AlHfTi6 [No. 187]
functional: DFT-PBEsol
remark: without LO-TO splitting
top zone-centre optical mode: 285 cm^-1

Sc2Se3 (scandium(III) selenide) [No. 11]
functional: DFT-PBEsol
cell volume per atom: 24 Å³/atom